DFT results

crystal & symmetry & case & theory & magnetic moment [μB/atom] \\
\hline
LiTiZr2O6 & I4/m & on the lattice of LiTiPb2O6 & DFT (PBEsol) & 0.01 \\